Calculations on polar orthorhombic (Pca21) HfO2 with La on 6.25% of the cation sites, Sc on 6.25% of the cation sites and compensating vacancies on 3.12% of the O sites (stress-free, one quasi-random Hf28La2Sc2O62 cell, lowest unconstrained path found for polarization reversal in 32 formula units) with HSE06 on r²SCAN+rVV10 geometries yield a theoretical energy band gap (at the transition state) of 4.67 eV.

With HSE06 on r²SCAN+rVV10 geometries, we obtain for tetragonal (P42/nmc) Hf<sub>0.5</sub>Zr<sub>0.5</sub>O<sub>2</sub> doped with 6.25 at.% Ce (cation basis) (Hf<sub>15</sub>Zr<sub>15</sub>Ce<sub>2</sub>O<sub>64</sub> SQS supercell, one configuration, matched to the polar phase's (001) plane at 0% biaxial strain, own lowest-energy orientation) (remark: not checked against measurements) a theoretical energy band gap (counting any defect levels) of 4.24 eV.

With HSE06 on r²SCAN+rVV10 geometries, we obtain for wurtzite AlN with Sc on 33.3% of the cation sites ((0001) film at 0% biaxial strain, one quasi-random Al32Sc16N48 cell, lowest unconstrained path found for polarization reversal in 48 formula units) a theoretical energy band gap (at the transition state) of 4.22 eV.

Calculations on Sr-site-substituted SrTiO<sub>3</sub> in the perovskite structure (4 Ca per 8 f.u.) (one quasi-random cell, (001) film clamped to the lattice of SrMoO3, space group Pm) with DD-PBE0 on r²SCAN+rVV10 geometries (remark: not checked against measurements; for one orientation of the dopants) yield a theoretical energy band gap of 4.00 eV.

With HSE06 on r²SCAN+rVV10 geometries, we obtain for vacancy-compensated Zn-doped Pca2₁ ZrO<sub>2</sub>, Zn on 3.12% of cation sites and vacancies on 1.56% of O sites (cell and ions relaxed to zero stress, single Zr<sub>31</sub>ZnO<sub>63</sub> SQS cell) (remark: not checked against measurements) a theoretical energy band gap (counting any defect levels) of 5.04 eV.

With DD-PBE0 on r²SCAN+rVV10 geometries, we obtain for rocksalt MgO with 1 Mg replaced by Be in a supercell of 16 formula units (coherent (001) epitaxy on NbN, no misfit relaxation, film symmetry Cm) (remark: not checked against measurements) a theoretical energy band gap of 7.05 eV.

With PBEsol, we obtain for non-polar orthorhombic (Pbcn) HfO2 with Sc on 6.25% of the cation sites and compensating vacancies on 1.56% of the O sites (clamped to the polar phase's (001) plane at -3% biaxial strain, in its own lowest orientation, one quasi-random Hf30Sc2O63 cell) (remark: not checked against measurements) a theoretical energy band gap (counting any defect levels) of 3.81 eV.

With PBEsol, we obtain for polar orthorhombic (Pca21) HfO2 with Zr on 75% of the cation sites (stress-free, one quasi-random Zr24Hf8O64 cell) a theoretical energy band gap (counting any defect levels) of 3.94 eV.

With HSE06 on r²SCAN+rVV10 geometries, we obtain for Y,Ga-codoped m-ZrO<sub>2</sub> (P21/c), 3.12% Y and 3.12% Ga per cation site, compensating V_O on 1.56% of O sites (cell and ions relaxed to zero stress, single Zr<sub>30</sub>YGaO<sub>63</sub> SQS cell) (remark: not checked against measurements) a theoretical energy band gap (counting any defect levels) of 5.25 eV.

With HSE06 on r²SCAN+rVV10 geometries, we obtain for vacancy-compensated Gd-doped Pca2₁ ZrO<sub>2</sub>, Gd on 6.25% of cation sites and vacancies on 1.56% of O sites ((001) film, -2% biaxial strain, one Zr<sub>30</sub>Gd<sub>2</sub>O<sub>63</sub> SQS) (remark: not checked against measurements; 4f levels left out) a theoretical energy band gap (counting any defect levels) of 5.14 eV.

With HSE06 on r²SCAN+rVV10 geometries, we obtain for tetragonal (P42/nmc) HfO2 with La on 6.25% of the cation sites, Ce on 3.12% of the cation sites and compensating vacancies on 1.56% of the O sites (stress-free, one quasi-random Hf29La2CeO63 cell) (remark: not checked against measurements; the tetragonal cell is distorted, and is tetragonal only on average) a theoretical energy band gap (counting any defect levels) of 3.38 eV.

With HSE06 on r²SCAN+rVV10 geometries, we obtain for a Ga<sub>2</sub>Se<sub>3</sub> monolayer (α-In<sub>2</sub>Se<sub>3</sub> prototype) (under -4% biaxial strain, relaxed from a polar initial structure, fourfold-coordinated metal at the bottom and sixfold-coordinated metal on top) (remark: not checked against measurements) a theoretical energy band gap of 1.69 eV.